Calculations on IrH(PF$_3$)(g) dissociating to IrH(g) and PF$_3$(g) with ωB97M-V//ωB97X-D3(BJ) (remark: not checked against measurements; unsure, as CCSD(T) disagrees; includes a large, rough spin-orbit shift) yield a D_0 of 2.03 eV.